Crystal, System, Theory, Remark, Result
clean Si(001)-(2×1) with one Sn substituted at the closest like top-layer site that is not bonded to the reaction site, "reaction GeH4(g) → GeH3* + H* (dissociative adsorption) at the two atoms of one dimer (bare Si and bare Si), 2.36 nm² slab cell", r²SCAN+rVV10, not checked against measurements, "adsorption energy before reaction, E(adsorbed) − E(separated) -0.41 eV; E_rxn (product vs. separated reactants) -2.34 eV"
α-quartz SiO2(0001) with 9.7 geminal silanols per nm², "etch step (*O)2SiF2 + H2O(g) → (*O)SiF2(OH) + *OH (H2O breaking the Si-O back bond), 1.44 nm² cell", ωB97M-V//r²SCAN+rVV10 with a CCSD(T) cluster correction, not checked against measurements, E_ads of the reactant prior to reaction (more negative = stronger binding) -0.69 eV; product energy with respect to the separated reactants -0.23 eV
"Si0.5Ge0.5(100)-(2×1), with one H on each dimer atom", "etch step (*Ge)GeF3 + HF(g) → *GeH + GeF4(g) (HF breaking the last Ge-Ge back bond; once the site has reacted with 2 HF), lateral cell area of 1.22 nm²", rev-vdW-DF2//r²SCAN+rVV10, not checked against measurements; one random arrangement of the alloy, "E_ads of the reactant prior to reaction (more negative = stronger binding) -0.39 eV; reaction energy at infinite separation of both reactants and products 0.52 eV; reaction energy before product desorption, relative to the separated reactants 0.26 eV; energy of the desorbed gaseous product relative to its adsorbed state 0.26 eV"
Si(111) covered by 1 ML F (one per top Si atom), "etch step (*Si)3Si• + CH3F(g) → (*Si)3SiF + CH3(g) (the dangling bond taking F from CH3F), lateral cell area of 1.15 nm²", HSE06-D3(BJ)//r²SCAN+rVV10 with a CCSD(T) cluster correction, not checked against measurements, "E_ads of the reactant prior to reaction (more negative = stronger binding) -0.22 eV; reaction energy at infinite separation of both reactants and products -0.88 eV; reaction energy before product desorption, relative to the separated reactants -0.97 eV; energy of the desorbed gaseous product relative to its adsorbed state 0.10 eV"
"hydroxylated (001) surface of monoclinic HfO2, bearing 7.6 bridging OH groups per square nanometre", "reaction O-H* + MoO2Cl2 → O-MoO2Cl* + HCl (first ligand exchange), 1.06 nm² slab cell", HSE06-D3(BJ)//r²SCAN+rVV10, not checked against measurements, "adsorption energy before reaction, E(adsorbed) − E(separated) -2.22 eV; E_rxn (separated products vs. separated reactants) -1.46 eV; reaction energy ΔE, separated reactants → adsorbed products (before desorption) -1.88 eV; energy needed to release the adsorbed product into the gas phase 0.42 eV"
"(0001)-oriented α-Al2O3 with a hydroxylated surface, 15.3 bridge-bonded OH per nm²", "reaction O-H* + GaEt3 → O-GaEt2* + C2H6 (first ligand exchange), 1.37 nm² slab cell", RPBE//r²SCAN+rVV10, not checked against measurements, "adsorption energy before reaction, E(adsorbed) − E(separated) 0.41 eV; E_rxn (separated products vs. separated reactants) -0.57 eV; best-site reaction energy including product desorption, from separated reactants to separated products (best of the sites found) -0.53 eV; reaction energy ΔE, separated reactants → adsorbed products (before desorption) -0.37 eV; energy needed to release the adsorbed product into the gas phase -0.20 eV"
"surface-fluorinated β-Ga2O3(010), 11.6 F nm⁻²", "ligand transfer F* + AlCl(CH3)2 → Cl* + AlF(CH3)2, which hands Cl to a top Ga atom (originally bonded to 3 F and 2 O; already with 1 Cl in place of as many F), lateral cell area of 1.37 nm²", HSE06-D3(BJ)//r²SCAN+rVV10, "not checked against measurements; the surface is metastable, as it has a lower form", E_ads of the reactant prior to reaction (more negative = stronger binding) -2.04 eV
"β-Si3N4(0001) (NH2: 6.0 nm⁻², NH: 6.0 nm⁻²)", "etch step (*N)2(*NH)SnF + H2O(g) → (*N)2SnF(OH)···*NH2 (H2O adding across the Sn-N back bond (to *NH); Sn in place of the reacting Si atom), periodic slab with a lateral area of 1.50 nm²", r²SCAN+rVV10, not checked against measurements, E_ads = E(surface + reactant) − E(surface) − E(reactant) -0.57 eV; energy of reaction (infinitely separated reactants to product) -0.94 eV
bare p(2×2)-reconstructed Ge(100) surface (buckled dimers), "etch step SF4(g) → F (on 1 Ge) + SF3 (on 1 Ge) (SF4 breaking its S-F bond), periodic slab with a lateral area of 1.28 nm²", RPBE//r²SCAN+rVV10, not checked against measurements, E_ads = E(surface + reactant) − E(surface) − E(reactant) 0.18 eV; energy of reaction (infinitely separated reactants to product) -1.98 eV
hydroxylated hexagonal La2O3(0001) surface with 10.0 OH/nm², "reaction O-HfCl3* + H2O → O-HfCl2(OH)* + HCl (co-reactant's ligand exchange; following O-H* + HfCl4 → O-HfCl3* + HCl; the grafted Hf is bonded to one O and two OH of the surface), 1.20 nm² slab cell", HSE06-D3(BJ)//r²SCAN+rVV10, not checked against measurements, "adsorption energy before reaction, E(adsorbed) − E(separated) -0.93 eV; E_rxn (separated products vs. separated reactants) 0.70 eV; reaction energy ΔE, separated reactants → adsorbed products (before desorption) 0.08 eV; energy needed to release the adsorbed product into the gas phase 0.61 eV"
"W(110) surface, no adsorbates or surface termination groups", "reaction ZnEt2 → ZnEt* + Et* (dissociative adsorption), 1.13 nm² slab cell", RPBE//r²SCAN+rVV10, not checked against measurements, "adsorption energy before reaction, E(adsorbed) − E(separated) -0.48 eV; E_rxn (product vs. separated reactants) -1.32 eV; reaction energy for the lowest-energy site found, from separated reactants to product -1.33 eV"
clean MgO(100) surface, "ligand transfer O* + NbF5 → O-NbF4* + F*, which hands F to a top Mg atom (originally bonded to 5 O), lateral cell area of 1.41 nm²", ωB97M-V//r²SCAN+rVV10, not checked against measurements, E_ads of the reactant prior to reaction (more negative = stronger binding) -3.15 eV; product energy with respect to the separated reactants -0.46 eV
bare GaN(10-10), "reaction SiMe3(NMe2) → SiMe3* + NMe2* (dissociative adsorption), 0.99 nm² cell", RPBE//r²SCAN+rVV10, not checked against measurements, "adsorption energy before reaction, E(adsorbed) − E(separated) -0.08 eV; E_rxn (product vs. separated reactants) -0.13 eV"
otherwise hydrogen-covered (000-1) face of 4H-SiC with bilayer steps, "reaction SiH4(g) → SiH3* + H* (dissociative adsorption; SiH3 goes to the Si atom and H to the C atom) at an atom of a step's edge and the lower terrace's nearest (bare Si and bare C), 2.62 nm² slab cell", HSE06-D3(BJ)//r²SCAN+rVV10, not checked against measurements, "adsorption energy before reaction, E(adsorbed) − E(separated) -0.36 eV; E_rxn (product vs. separated reactants) -3.78 eV"